Simulation summary

We ran PBE0-D3(BJ) on the gas-phase reaction IrCp(CO)2 + NH3 → Ir(NH2)(CO)2 + CpH and found that its absolute wavenumber of the transition state's imaginary normal mode is 492 cm^-1, its N-H distance of the breaking bond at the TS is 1.567 Å, its Ir-C distance of the breaking bond at the TS is 3.177 Å, its transition-state C-H bond length (bond being formed) is 1.211 Å and its transition-state Ir-N bond length (bond being formed) is 2.058 Å.
When the Ag–Lu pair (neutral atoms, isolated) (lowest electronic state found, spin-unrestricted) is calculated with scalar-relativistic MP2 (remark: unlike r2SCAN's), the twice the total spin projection (2S_z) at 1.6 Å is 0.00.
When an intermediate complex in the ligand exchange TiI4 + Al(CH3)3 → Ti(CH3)I3 + Al(CH3)2I in the gas phase (singlet, with both the old and the new bonds) is calculated with ωB97X-D3(BJ), the length of the Ti–I bond that is cleaved in the reaction is 2.84 Å, the Mayer bond order for the titanium–iodine bond that undergoes cleavage in the reaction is 0.66, the length of the Al–C bond that is cleaved in the reaction is 2.00 Å, the Mayer bond order for the aluminum–carbon bond that undergoes cleavage in the reaction is 0.76, the Ti–C distance (bond formed in the reaction) is 2.49 Å and the Ti-C Mayer bond order (bond formed by the reaction) is 0.46.
When an O atom (bonded to S) of intact adsorbed MeSO3H on amorphous Al2O3 with 7.2 OH per nm² (coverage 0.90 per nm²) is calculated with PBEsol ΔSCF on r²SCAN+rVV10 geometries (remark: not checked against measurements; one small patch, and a learned potential made the glass; the surface is metastable, as it has a lower form; at best metastable, as a reacted form is lower), the chemical shift ΔEb of the O 1s photoelectron line against S-bonded O in methanesulphonic acid vapour is -0.87 eV.
When an O atom (bonded to 1 In, 2 Ga and 1 Zn at 1.86 to 2.33 Å) in amorphous form of InGaZnO4 (defect-free, quenched sample 4) is calculated with r²SCAN with semicore states (remark: such values missed their lab check; a learned potential made the glass), the ¹⁷O quadrupolar coupling constant C_Q is 3.17 MHz.
When the gas-phase reaction Si(CH3)2(N(CH3)2)2 + SiCl(OSiH3)3 → SiCl(CH3)2(N(CH3)2) + Si(OSiH3)3(N(CH3)2) (second reactant: a molecular model of a chloride; surface modeled: silica) is calculated with ωB97M-V//ωB97X-D3(BJ), the quantum tunnelling correction factor at 100 °C from the Eckart model for the highest transition state is 1, the quantum tunnelling correction factor at 200 °C from the Eckart model for the highest transition state is 1, the quantum tunnelling correction factor at 300 °C from the Eckart model for the highest transition state is 1 and the quantum tunnelling correction factor at 400 °C from the Eckart model for the highest transition state is 1.
We ran rev-vdW-DF2 on an ordered monolayer of the carboxylic acid C11H5F17O2 (R-COOH → RCOO* + ½ H2, R = 1H,1H,2H,2H-perfluorodecyl) on bare (111)-oriented copper surface (3.04 molecules per nm², 1 per cell) (remark: not checked against measurements) and found that its ΔE_rxn per molecule (vs uncoated surface + gas, negative if favourable) is -1.20 eV, its reaction energy per unit area relative to the uncoated surface and gas-phase molecules (negative = favorable) is -3.7 eV/nm² and its Φ_bare is 5.06 eV.
When bis(ethylcyclopentadienyl)ruthenium adsorbed on clean (100)-oriented TiN surface (1.16 nm² cell, gas at 10 Pa) is calculated with transition-state theory on rev-vdW-DF2//r²SCAN+rVV10 (remark: not checked against measurements; its electronic state is in doubt), the lg θeq for molecular adsorption at 250 °C, with no reactions considered is -6.3.
When the dissociation of PH2(OH)⁺ into PH2⁺ and OH in the gas phase is calculated with ωB97M-V//ωB97X-D3(BJ) (remark: not checked against measurements), the reaction energy for dissociation at 0 K is 4.31 eV.
When an isolated titanium atom adsorbed on the graphene basal plane is calculated with r²SCAN+rVV10 (remark: this method missed its lab check on metal adatoms), the Eb of the adatom relative to the free atom (negative = bound) is -1.473 eV.
When gaseous MoCl3(NCMe)2⁻ (in loosely held pieces, anion of: bis(acetonitrile)trichloromolybdenum) is calculated with ωB97M-V//ωB97X-D3(BJ), the spin multiplicity of the lowest electronic state is 5.
We ran transition-state theory on r²SCAN+rVV10 on the reaction MoCl5 → MoCl4* + Cl* at a full inhibitor layer of butylphosphonic acid (bound by BuPO3H2 → PC4H10O3* + ½ H2; 5.4 per nm²) on bare W(110) (1.48 nm² cell, gas at 10 Pa) (remark: not checked against measurements; a by-product's leaving isn't counted; a product has no bond to the surface, and might desorb; an unconfirmed saddle; each molecule is taken to wait as the bound ion; other bonds change too; the adsorbed precursor is ionized, so this holds only at about one per cell; the product can fall back, so it assumes a further step that takes 1 s; with estimated vibrations) and found that its lg(r_net / s⁻¹) per site, competing pathways excluded, T = 250 °C is -5.2, its lg(r_net / s⁻¹) per site, competing pathways excluded, T = 400 °C is -4.2 and its lg(r_net / s⁻¹) per site, competing pathways excluded, T = 550 °C is -4.6.